Computed values

compound & symmetry & expt. & method & remark & formation energy [eV/atom] \\
\hline
CuAu-ordered AISe & - & AgInSe2 (I-42d): formation enthalpy -241.8 kJ/mol & hybrid DFT (HSE06) & - & -0.54 \\
PbSnSSe & P2₁/m & - & DFT-LDA & doubtful: it includes the strain energy of another functional's geometry & -0.49 \\
ordered Cd₀.₂Zn₀.₈Se₀.₈Te₀.₂ & Cm & - & PET-OMAD-S (machine-learned potential) & - & -0.59 \\
ZrAuGa & F-43m & - & DFT-LDA & - & -0.65 \\
ordered Mg₀.₈Zn₀.₂Se₀.₄Te₀.₆ & R3m & - & LAK & doubtful: it includes the strain energy of another functional's geometry & -1.00 \\
YScAlN₃ & P3m1 & - & vdW-DF-cx & doubtful: it includes the strain energy of another functional's geometry & -1.90 \\
HfSc₃In₄ & I4/mmm & - & optB88-vdW & doubtful: it includes the strain energy of another functional's geometry & -0.35 \\
Ge6SiO8 & F-43m & - & DFT (r2SCAN) & - & -1.53 \\
Ru₂RhCo & P2/m & - & hybrid DFT (HSE06) & doubtful: it includes the strain energy of another functional's geometry & 0.39 \\
BaPbGa₂Al₂Se₈ & P422 & - & rVV10 & doubtful: it includes the strain energy of another functional's geometry & -0.91 \\
YHfZr₂N & P4/mmm & - & MS2 & doubtful: it includes the strain energy of another functional's geometry & -0.62 \\
Hf₃Se₄Te₂ & C2/m & - & r²SCAN+rVV10 & doubtful: it includes the strain energy of another functional's geometry & -1.35 \\
In3GaTe2SeS & Cm & - & DFT-LDA & - & -0.42 \\
Cs₂HgS₂ & I4/mmm & - & hybrid DFT (HSE06) & - & -0.96 \\
TiZrSnSe₆ & R3 & - & DFT (PBEsol) & doubtful: it includes the strain energy of another functional's geometry & -0.85 \\
LaCuZnGa₂ & I-4m2 & - & DFT (r2SCAN) & - & -0.54 \\
ScSi₂TaO₈ & I-4m2 & - & hybrid DFT (HSE06) & doubtful: it includes the strain energy of another functional's geometry & -3.08 \\
Sr₂Cu₂HgO₂Se₂ & I4/mmm & - & DFT (r2SCAN) & - & -1.25 \\
PbBiO2F & P21/m & - & PBEsol+D3 & doubtful: it includes the strain energy of another functional's geometry & -1.57 \\
IrGe₂ & P6/mmm & - & MS-PBEl & - & 0.51 \\
L21 TiCu₂In & - & - & DFT-LDA & - & -0.14 \\
ordered Ga₀.₄Al₀.₆N & R3m & - & DFT (r2SCAN) & - & -1.22 \\
CsKLi2ZrTe4 & P2 & - & r²SCAN+SOC & - & -1.22 \\
BaCaAg4Si4 & Cmmm & - & rMS-RPBEl & - & -0.24 \\
half-Heusler NaMgP & - & - & PET-OMat-S (machine-learned potential) & - & -0.53 \\
TaVMo₂ & C2/m & - & AM05 & - & -0.07 \\
lutetium orthoarsenate & P4/nbm & - & hybrid DFT (HSE06) & - & -2.40 \\
ordered In₀.₅Ga₀.₂₅Al₀.₂₅As & I-4 & - & PET-MAD-S 1.6 (machine-learned potential) & - & -0.45 \\
Cu₂CdGeSe₃S & P1 & - & DFT (PBEsol) & - & -0.33 \\
In₃PTe₂ & I4/mmm & - & MACE-MPA-0 (machine-learned potential) & doubtful: it relaxed to a cell whose proportions differ from the given one's by over 8% & -0.19 \\
La2AsTe & R-3m & - & r²SCAN+SOC & - & -1.91 \\
Y₂HfN₃ & I4/mmm & - & rev-vdW-DF2 & - & -1.95 \\